Simulation summary

When SiSbTe₂S (No. 1) is calculated with r2SCAN+D3(BJ), the atomic volume is 30 Å³/atom.

When Al₄Ni (No. 12) is calculated with DFT (PBEsol), the atomic volume is 15 Å³/atom.

We ran DFT (PBEsol) on InPS₂Se₂ (No. 5) and found that its atomic volume is 26 Å³/atom.

We ran Stillinger-Weber (force field) on HgZn₂SSe₂ (No. 8) and found that its atomic volume is 23 Å³/atom.